Calculated properties

r2SCAN+rVV10 predicts that a substrate-free ZrO₂ film 6 cation layers thick, cut parallel to the (101) plane of the tetragonal P42/nmc crystal (indexed on a 3.6 × 3.6 × 5.2 Å cell, with 2 H2O taken up on each face per 45 Å² cell) (remark: the same calculation in HSE06 missed its lab check; sensitive to the arrangement of H; the k-mesh can miss a band edge) has an ionization energy from the bulk VBM averaged over both surfaces of 6.98 eV.
r2SCAN+rVV10 gives a ferroelectric o-phase (Pca21) Hf₀.₅Zr₀.₅O₂ (001) layer between two grounded Mo (110) contacts (8 cation planes thick, ordered alloy, bcc Mo strained to fit the film, abrupt single-domain model, polarization counted from cubic fluorite, with Sc in place of all the outermost cations and 1/2 O removed for each outermost cation at its top interface, polarized away from the top interface, at the interface that the polarization points toward) (remark: not checked against measurements; the film reconstructed here) an interlayer spacing between the last cation layer of the film and the first electrode layer of 2.60 Å, an out-of-plane buckling of the electrode's atomic layer adjacent to the film of 0.31 Å, a Bader charge per unit area of the electrode half nearer the interface of 0.61 e/nm², a mean O Bader charge (outermost O sites of the film) of -1.26 e and a maximum vertical offset Δz of the film's O from its outermost cations (positive toward the electrode) of 1.15 Å.
r2SCAN+rVV10 predicts that a single In adatom at a close-packed step of W(110) (remark: the slab's magnetism may be an artefact) has an adatom energy at the step bottom relative to the terrace of -0.740 eV.
harmonic transition-state theory on rev-vdW-DF2 gives the reaction Ni(CO)4* → Ni(CO)3* + CO* on Ni-terminated δ-Ni2Si(100) (axes b < a < c) precovered with 5.7 CH3 per nm² (1.05 nm² cell) (remark: this method missed its lab check on clean surfaces' barriers; the layer rearranges into a higher form than its reference, and a lower one may exist; the saddle is mainly another motion than the bond's breaking; may be too fast, as any rise to the separated fragments isn't counted) a log10 of the reactive sticking probability at 300 °C, assuming no blocking by the layer of 0.0.
HISS predicts that the H–Ga complex (Hᵢ–Ga(As)) in GaAs (net spin 1 μB at charge 0 and 0 μB at charge -1) (remark: such values missed their lab check) has a vertical emission energy for radiative electron capture at charge state 0 of 0.82 eV, a vertical photoionization energy for electron emission from charge state -1 of 1.39 eV, a classical (Franck-Condon) emission energy for radiative hole capture at charge -1 of 0.33 eV and a Franck-Condon photoionization energy for hole release from charge 0 of 0.90 eV.
r2SCAN on HSE06 geometries gives the O–Ge complex (O(N)–Ge(Al)) in AlN (charge +1, spin 1/2, about Cs symmetry, nucleus: Al with 4 N at 1.87 to 1.90 Å, 3.09 Å from the atom with the most spin, mean of 2 alike) (remark: this charge is never the stable one; the sign means little, as η is near 1) a quadrupole coupling constant CQ(²⁷Al) of -2.96 MHz.
ωB97M-V/SMD//B3LYP-D4 predicts that the first transition state in the aqueous cleavage of the Si-O bond of Si(OH)3-OC2H5 (a cluster model of deposited SiO2) by water (helped by H3PO4) (3 further explicit waters, etchant at 1 mol/L, associative path; at this point: Si-O forms and H transfer) has a Si(central)–O(leaving) Wiberg index of 0.52, an intrinsic atomic orbital (IAO) charge on the Si center of 1.88 e, a partial charge on the leaving oxygen from intrinsic atomic orbital analysis of -0.66 e and a Wiberg index for the partially formed Si-O bond of 0.32.
BEEF-vdW on rev-vdW-DF2 geometries predicts that an ordered monolayer of the alcohol C18H38O (R-OH → RO* + ½ H2, R = octadecyl) on clean Cu(100) (4.51 molecules per nm², 2 per cell) (remark: not checked against measurements) has a reaction energy per molecule relative to the uncoated surface and gas-phase molecules (negative = favorable) of -1.36 eV and a work function of the bare surface of 4.73 eV.
r2SCAN molecular dynamics predicts that one impact of a neutral 50 eV Kr atom on chlorine-terminated silicon (100) in the 2×1 reconstruction (one Cl at each end of every dimer) (incident along the normal, on a line that passes 1.91 Å from Si 1.2 Å below the top and 0.14 Å from Si 2.5 Å below the top, slab at 0 K, depths below the host's highest atom, negative above it) (remark: the slab is thin for this impact; one trajectory, not a mean) has a projectile depth after 1.2 fs of -4.71 Å, a projectile depth after 7.3 fs of -4.06 Å, a projectile depth after 13.3 fs of -3.41 Å, a projectile depth after 19.4 fs of -2.76 Å, a projectile depth after 25.6 fs of -2.11 Å and a projectile depth after 31.8 fs of -1.46 Å.
PBEsol ΔSCF on r2SCAN+rVV10 geometries predicts that a surface Co atom (bonded to 9 Co, and to Si of the adsorbate; level with the adsorbate-free surface's top heavy atom; one of 2 alike) beside the adsorbed product of the step SiH2Cl* → SiH2* + Cl* (earlier: SiH2Cl2 dissociates at its bond to Cl) on clean Co(0001) (coverage 1.19 per nm²) (remark: its lab check passed, but had no case like this; the product may have lower forms; about the mean of a spin-split line) has a cobalt 2p3/2 core-electron binding energy shift (ΔCEBE) from the same level in the substrate of -0.11 eV.
LAK on r2SCAN geometries predicts that an O atom (bonded to 2 Ga and 2 Zn; 3.00 Å from the defect) at interstitial H (charge -1; as H on metal; nearest metals Zn at 1.7 Å, Zn at 1.9 Å, Zn at 2.0 Å, Zn at 3.1 Å and Zn at 3.4 Å) in non-crystalline In–Ga–Zn oxide with [In]:[Ga]:[Zn] = 1:3:6 (remark: such values missed their lab check; a learned potential made the glass; usually not the lowest form at this charge; includes a lasting rearrangement of the glass) has a ¹⁷O C_Q of -2.05 MHz.
RPBE//r2SCAN+rVV10 gives the reaction Zr* + 4 F* + 4 SiI4(g) → Zr vacancy + ZrI4(g) + 4 SiFI3(g) at a top Zr atom (originally bonded to 6 F) on ZrF₄ in amorphous form (1.39 nm² cell) (remark: r2SCAN+rVV10 missed its lab check on which materials etch; one site of one small amorphous model) an energy change of the overall reaction per etched atom of 0.80 eV.
HSE06 ΔSCF on r2SCAN+rVV10 geometries gives a C atom (in C5HF6O2; bonded to 3 F and C; one of 2 alike) of reacted hexafluoroacetylacetone (enol) (split into C5HF6O2 (on Cu) and H (on O)) on bare, unpassivated (111) Cu₂O (coverage 0.81 per nm²) (remark: its lab check passed, but had no case like this; another termination may be more stable; the surface is metastable, as it has a lower form; includes a rearrangement of the slab; other products may be lower; less sure, as electrons probably drifted into a level that the hole pulls down) a binding energy Eb of the carbon 1s level with respect to the vacuum level of the surface without adsorbates (calibrated to one measured line) of 297.76 eV.
harmonic transition-state theory on RPBE//rev-vdW-DF2 gives the reaction Ru(Me-amd)2(CO)2* → Ru(Me-amd)2(CO)* + CO* on Ru(10-15) precovered with 5.9 CH3 per nm² (1.69 nm² cell, Me-amd: N,N'-dimethylacetamidinate) (remark: the saddle has no imaginary mode on a rigid slab; the layer rearranges into a higher form than its reference, and a lower one may exist; the search may have missed a lower arrangement of the layer; may be too fast, as any rise to the separated fragments isn't counted) a log10 of the reactive sticking probability at 300 °C, assuming no blocking by the layer of -48.4.
DFT-PBEsol predicts that the band of the symmetric N-H stretch of weakly hydrogen-bonded NH2 bonded to two Hf (one mode per cell) at the reacting site after the step N-H* + MoO2Cl2 → N-MoO2Cl* + HCl on aminated monoclinic HfO₂(001) bearing 3.8 μ-NH₂ and 3.8 μ-OH per nm² (1.1 nm² cell) (remark: such values missed their lab check in r2SCAN+rVV10; the product may have lower forms) has an ω_harm of 3337 cm^-1.
LDA on r2SCAN+rVV10 geometries predicts that a substrate-free Hf₀.₅Zr₀.₅O₂ film 5 cation layers thick, cut parallel to the (101) plane of the tetragonal P42/nmc crystal (indexed on a 3.6 × 3.6 × 5.2 Å cell, Hf and Zr in alternate planes, bare) (remark: not checked against measurements; it may have no barrier to the lower form; only metastable) has a surface energy γ (mean of both faces) of 1.44 J/m², an energy measured from that of the bulk P21/c monoclinic structure of 491.0 meV per cation and an abs. face-to-face vacuum-level offset of 0.01 eV.
r2SCAN + T-matrix and Boltzmann transport predicts that a Ni interstitial defect in alpha-Al₂O₃ (space group R3̄c) (neutral, 1e20 defects/cm³, averaged over directions) (remark: this method missed its lab check) has a κL (300 K, boundary MFP 20 nm) of 10.5 W m⁻¹ K⁻¹, a κL (300 K, boundary MFP 100 nm) of 15.6 W m⁻¹ K⁻¹ and a κL (300 K, boundary MFP 1000 nm) of 21.2 W m⁻¹ K⁻¹.
DLPNO-CCSD(T)/CBS//B3LYP-D4 plus ωB97M-V/SMD solvation predicts that OH⁻ attack on SiH(OH)₂-H in water leading to Si–H cleavage (3 further explicit waters, etchant at 1 mol/L, associative path) (remark: this method missed its lab check) has an effective activation Gibbs energy at 25 °C (maximum rise above the lowest preceding minimum, reactants included) of 49.9 kJ mol⁻¹ and a log10 of the Eyring rate constant per bond (s⁻¹) at 25 °C and 1 M etchant of 4.0.
rev-vdW-DF2 predicts that an ordered monolayer of the alkyne C20H38 (R-C≡CH → RCC* + ½ H2, R = octadecyl) on pristine (100) face of TiN (3.74 molecules per nm², 1 per cell) (remark: not checked against measurements) has a reaction energy per molecule relative to the uncoated surface and gas-phase molecules (negative = favorable) of -1.77 eV, a ΔE_rxn per unit area (vs uncoated surface + gas, negative if exothermic) of -6.6 eV/nm² and a work function of the bare surface of 3.20 eV.
PBEsol on r2SCAN geometries predicts that the recoil ejection of O from the surface of clean amorphous InGaZnO₄ surface (kick along the outward normal to the O atom, which has 2 O-Ga bonds to the surface and lies 0.38 Å below the highest atom, 1.16 nm² cell at 0 K) (remark: not checked against measurements; a learned potential made the glass) has an energy required to fully detach neutral O without re-optimisation of any atomic positions of 6.60 eV.
RPBE-D3//r2SCAN+rVV10 gives SiMe3Cl adsorbed on Ge(110), with one H on each top Ge atom (coverage 0.74 per nm², intact) (remark: not checked against measurements) an adsorption energy (negative if bound) of -0.32 eV.
rev-vdW-DF2//r2SCAN+rVV10 predicts that the etch step SF4(g) → 2 F (each on 1 In) + SF2 (on 1 P) (SF4 breaking its S-F bond) on bare InP(110) (1.47 nm² cell) (remark: not checked against measurements) has an energy of the product relative to the separated reactants of -1.58 eV.
r2SCAN-D4//ωB97X-D3(BJ) gives the product complex of the gas-phase ligand exchange WH2Cp2 + TiCl4 → WHCp2Cl + TiHCl3 (singlet) (remark: not checked against measurements) a H(298 K) − ΣH(free reactants, 298 K) of 51.7 kJ mol⁻¹.
B2GP-PLYP-D3(BJ)//ωB97X-D3(BJ) gives the gas-phase dissociative ionization e⁻ + Nb(O)HEt2 → Nb(O)Et2⁺ + H + 2 e⁻ (remark: not checked against measurements) a thermodynamic energy threshold E_thr at 0 K of 9.34 eV.